Calculated properties

r²SCAN run on an O vacancy with added Cl near the interface of amorphous La2O3 on amorphous SiO2, 1.8 Å into the amorphous La2O3 from interface 1 (remark: one site in one model; the glass itself may hold the carrier; includes a wider rearrangement of the stack; the same calculation in HSE06 missed its lab check) finished: (+1/0) charge transition level above the a-La2O3 VBM = 3.71 eV